Calculated properties

Mg2Cd3ZnTe6 (C222, orthorhombic), uniaxial strain ε = +1% along [100] | PET-OMAD-S (machine-learned potential) | energy relative to the unstrained structure: 0.246 meV atom⁻¹ | axial stress under uniaxial loading (tensile positive): 0.246 GPa